## PtN2O2 in R-3m, Au_Pt center, site fraction 1/7
rVV10 results
remark: doubtful: the cell isn't fully relaxed
total magnetic moment per cell: 1 μ_B
maximum local spin moment: 0.361 μ_B

## PdCo3 in P4/mmm, neutral B_i center, 32-site supercell
OFR2 results
remark: doubtful
total magnetic moment per cell: 43.53 μ_B

## Ba2CN2BrI in Cm, O substituting for N (site 1 of 2), 1 in 8
mTASK results
total magnetic moment per cell: 0.989 μ_B
maximum local spin moment: 0.038 μ_B

## BN in F-43m, Co_B center, Co doping level: 6.25%
DFT-r2SCAN results
total magnetic moment per cell: 2 μ_B
maximum local spin moment: 1.554 μ_B

## Ca4Bi2O in I4/mmm, neutral Ca vacancy (10-fold site), 35-atom cell
DFT-PBEsol results
remark: doubtful
total magnetic moment per cell: 0.357 μ_B
maximum local spin moment: 0.030 μ_B

## cubic TaKO3, Y_Ta center, site fraction 1/7
DFT-r2SCAN results
total magnetic moment per cell: 2 μ_B
maximum local spin moment: 0.112 μ_B

## Ga2In3P4As in I-4m2, Si_As center, site fraction 1/5
DFT-r2SCAN results
remark: doubtful
total magnetic moment per cell: 0.500 μ_B
maximum local spin moment: 0.091 μ_B

## Ti2Gd2O7 in Fd-3m, Hf_Gd center, site fraction 1/8
vdW-DF2 results
total magnetic moment per cell: 48 μ_B
maximum local spin moment: 6.726 μ_B

## RbCsSb2S4 in C2, neutral V_Sb center (2-fold site), 32-site supercell
TASK results
total magnetic moment per cell: 1 μ_B
maximum local spin moment: 0.098 μ_B

## Li2SiO3 in Cmc21, neutral V_Si center, 36-site supercell
LAK results
total magnetic moment per cell: 2 μ_B
maximum local spin moment: 0.778 μ_B

## CrZnScO4 in Imma, neutral V_Sc center, 28-site supercell
r²SCAN+rVV10 results
remark: doubtful
total magnetic moment per cell: 0.145 μ_B
maximum local spin moment: 1.975 μ_B

## MgSr2BaSi2O8 in P-3m1, Ga_Si center, site fraction 1/6
DFT-PBEsol results
total magnetic moment per cell: 0.996 μ_B
maximum local spin moment: 0.211 μ_B

## chalcopyrite CdSiAs2, Zr_Cd center, site fraction 1/8
DFT-r2SCAN results
total magnetic moment per cell: 2 μ_B
maximum local spin moment: 0.895 μ_B

## D03 Fe3Ge, In_Fe center (next to 4 Fe and 4 Ge), In doping level: 4.17%
optPBE-vdW results
remark: doubtful: the k-mesh, or the interpolation on it, may be too coarse
total magnetic moment per cell: 40.02 μ_B

## Ge9Si5 in Cm, neutral V_Si center (site 4 of 5), 42-site supercell
DD-RSH-CAM results
remark: doubtful: a hybrid seldom loses a moment, so this one has probably kept a false state from its start
total magnetic moment per cell: 0.000 μ_B
maximum local spin moment: 0.000 μ_B

## antifluorite Na2Se in Fm-3m, neutral H interstitial, 24-atom cell
TASK results
total magnetic moment per cell: 1 μ_B
maximum local spin moment: 0.173 μ_B

## cubic CaSiO3 perovskite in Pm-3m, Y substituting for Ca, 25% Y
TASK results
remark: doubtful
total magnetic moment per cell: 0.161 μ_B
maximum local spin moment: 0.037 μ_B

## AlLaLi2O4 in I-42m, Cd_Li center, site fraction 1/8
DFT-r2SCAN results
total magnetic moment per cell: 1 μ_B
maximum local spin moment: 0.150 μ_B

## ferroelectric LiNbO3 in R3c, Pd substituting for Li, 1 in 14
r²SCAN+rVV10 results
total magnetic moment per cell: 1 μ_B
maximum local spin moment: 0.764 μ_B

## CuK4RbO2Se in P4/mmm, neutral V_Cu center, 36-site supercell
DFT-PBEsol results
total magnetic moment per cell: 1 μ_B
maximum local spin moment: 0.247 μ_B

## trirutile-type Ta2NiO6, vanadium substitutional on tantalum, site fraction 1/8
PBEsol+SOC results
total magnetic moment per cell: 7.988 μ_B
maximum local spin moment: 1.539 μ_B
maximum absolute m_orb over all atomic sites: 0.150 μ_B

## SiSSe in C2/m, As_S center, As doping level: 6.25%
optB86b-vdW results
total magnetic moment per cell: 1 μ_B
maximum local spin moment: 0.333 μ_B

## cubic GaN, Mn_Ga center, site fraction 1/16
DFT (LDA) results
total magnetic moment per cell: 4 μ_B
maximum local spin moment: 3.356 μ_B

## CaZn3F8 in Cm, neutral Zn vacancy (site 1 of 3), 36-atom cell
r²SCAN-L results
remark: doubtful
total magnetic moment per cell: 2 μ_B

## chalcopyrite GaAgSe2 in I-42d, Te_Ga center, Te doping level: 25%
DFT-r2SCAN results
total magnetic moment per cell: 1 μ_B
maximum local spin moment: 0.290 μ_B

## SnCa6O8 in Fm-3m, P_O center (6-fold site), site fraction 1/16
DFT-PBEsol results
total magnetic moment per cell: 0.999 μ_B
maximum local spin moment: 0.311 μ_B

## Ga8N7P in Cm, neutral Ga vacancy (site 2 of 6), 32-atom cell
r²SCAN+D3(BJ) results
total magnetic moment per cell: 1 μ_B
maximum local spin moment: 0.246 μ_B

## TaScO4 in P2/m, neutral Ta_Sc center, 24-site supercell
rVV10 results
total magnetic moment per cell: 1.967 μ_B
maximum local spin moment: 0.220 μ_B

## Ga6PAs5 in P31m, neutral V_Ga center (site 3 of 3), 36-site supercell
DFT-PBEsol results
remark: doubtful
total magnetic moment per cell: 0.226 μ_B
maximum local spin moment: 0.037 μ_B

## Cu3Au-type SnPt3, Ni_Sn center, site fraction 1/8
DFT (LDA) results
remark: doubtful
total magnetic moment per cell: 0.000 μ_B

## CaCsP in P4/nmm, neutral V_P center, 48-site supercell
AM05 results
remark: doubtful
total magnetic moment per cell: 0.000 μ_B
maximum local spin moment: 0.000 μ_B

## Li5CuO4 in C2/m, neutral Li-on-Cu antisite, 40-atom cell
vdW-DF-cx results
total magnetic moment per cell: 2 μ_B
maximum local spin moment: 0.363 μ_B